{"compound": "Ru_Ta in TaSi2(10-12) (Si-terminated, site depth 0.8 Å)", "method": "BEEF-vdW on rescaled rev-vdW-DF2 geometries", "remark": "the same calculation in rev-vdW-DF2 missed its lab check on pure metals", "substitution energy of Ru for Ta relative to bulk Ru and bulk Ta [eV]": -0.31, "seg. energy (ref. like site at depth 4.2 Å, negative favors this site) [eV]": -0.96}
{"compound": "amorphous HfO2 with 6.7 OH per nm²", "system": "MoO2Cl2 adsorbed on a full inhibitor layer of acetic acid (bound by AcOH + OH* → C2H3O2* + H2O; 6.7 per nm²), 1.19 nm² cell", "method": "HSE06-D3(BJ)//r2SCAN+rVV10", "remark": "not checked against measurements; one patch of a glass that a learned potential made", "molecular adsorption energy, E(surface + molecule) − E(surface) − E(molecule) [eV]": -1.15}
{"compound": "clean Ru(0001)", "system": "(1-ethyl-1,4-cyclohexadiene)(ethylbenzene)ruthenium adsorbed on a full inhibitor layer of pyridine (bound by pyridine → pyridine*; 2.5 per nm²), 1.57 nm² cell", "method": "r2SCAN+rVV10", "remark": "not checked against measurements", "molecular adsorption energy, E(surface + molecule) − E(surface) − E(molecule) [eV]": -1.05}
{"compound": "beryllium- and silicon-codoped wurtzite AlN, with 8.33% and 8.33% of cation sites occupied, respectively", "system": "stress-free, one quasi-random Al40Be4Si4N48 cell", "method": "DFT-PBEsol", "open-circuit longitudinal sound velocity along the c axis [km/s]": 10.74}
{"compound": "tetragonal Al3Ti (titanium trialuminide)", "space_group": "I4/mmm, #139", "system": "O interstitial defect, D022 structure", "method": "r2SCAN + defect scattering theory", "remark": "not checked against measurements", "average residual resistivity per at.% over crystal directions, dilute limit [μΩ cm per at.%]": 21.1, "dilute-limit defect resistivity per at.% for current along a [μΩ cm per at.%]": 17.6, "residual resistivity increase per at.% of defects along [001], dilute limit [μΩ cm per at.%]": 28.1}
{"compound": "monoclinic AuAl", "space_group": "P2_1/m, #11", "system": "Au-on-Al antisite, the 2e Al site whose nearest neighbor is Au at 2.59 Å, cell with β = 92°", "method": "RPBE + defect scattering theory", "remark": "not checked against measurements", "average residual resistivity per at.% over crystal directions, dilute limit [μΩ cm per at.%]": 7.71}
{"compound": "In2O3 in the amorphous phase", "system": "O atom (bonded to 4 In; 2.71 Å from the defect) at an O vacancy holding two H (charge 0; as two H on metals; the missing O was bonded to 4 In; nearest metals In at 1.8 Å, In at 2.4 Å, In at 2.5 Å, In at 3.1 Å and In at 3.7 Å)", "method": "HSE06 on r2SCAN geometries", "remark": "such values missed their lab check; a learned potential made the glass", "NQCC C_Q for ¹⁷O [MHz]": 3.07}
{"compound": "the aqueous cleavage of the Al-O bond of Al(OH)2(H2O)-OSi(OH)3 (a cluster model of a silicate of Al) by two HF", "system": "3 further explicit waters, etchant at 1 mol/L, its parts already together, a path on which the metal first binds the new group", "method": "ωB97M-V/SMD//B3LYP-D4", "remark": "this method missed its lab check; includes the metal's uptake of water; the metal may hold too few waters; forms with a further bridge, which can be much lower, were left out", "Gibbs free energy of the third intermediate (bond intact, new non-water ligand on the metal) relative to the separated reactants at 25 °C [kJ mol⁻¹]": -67.6, "ΔG(isolated reactants → Al–O cleavage TS4) at 25 °C [kJ mol⁻¹]": -58.3, "free energy of the product complex with respect to the isolated reactants at 25 °C [kJ mol⁻¹]": -75.6}
{"compound": "the gas-phase reaction [InMe2Br]2 → 2 InMe2Br", "method": "PBE0-D3(BJ)", "ΔH_diss at 298 K [kJ mol⁻¹]": 122.9, "reaction entropy at 298 K and 1 bar [J/(mol K)]": 182}
{"compound": "amorphous InGaZnO4 quenched at 270 K/ps", "system": "Ga atom (bonded to 4 O; 2.69 Å from the defect) at an O vacancy holding one H (charge -1; as H on metal; the missing O was bonded to 1 In, 1 Ga and 1 Zn; nearest metals Zn at 1.6 Å, In at 2.0 Å, Ga at 2.5 Å, Zn at 3.1 Å and Zn at 3.5 Å)", "method": "DFT-r2SCAN", "remark": "not checked against measurements; a learned potential made the glass; it may ionize in a larger cell; metals trap two of the electrons, and in HSE06 such forms are almost never as stable as charge +1; includes a lasting rearrangement of the glass; without the cell's charged background, about 0.2 eV higher per unit of positive charge; with the core hole its sign may differ", "Ga 1s XPS binding energy shift (initial-state approximation) referenced to the mean of all Ga sites in the defect-free film [eV]": -0.13, "Ga 1s BE shift (initial state only, same atom, defective minus pristine) [eV]": 0.12}
{"compound": "junction of two C54 TiSi2(001) slabs with an interlayer of 6.8 nitrogen atoms per nm²", "system": "listed from the bottom up, close-packed rows parallel, with a the shortest axis and c the longest", "method": "LAK + Landauer transport", "remark": "the same calculation in r2SCAN missed its lab check on sharp joins of pure metals; an idealized interface", "area-specific resistance [fΩ m²]": 3.02, "average probability of electron reflection [%]": 61.9, "area-normalized Landauer conductance [×10¹⁵ S/m²]": 0.2047}
{"compound": "Mo(110) bearing 8.0 terrace O per nm²", "system": "etch step *MoO2 + *O → MoO3(g) (the Mo is an adatom, and takes O from the terrace), 1.12 nm² cell", "method": "r2SCAN+rVV10", "remark": "the saddle may be that of another motion", "Bader atomic charge of the reacting oxygen atom in the transition-state structure [e]": -1.10}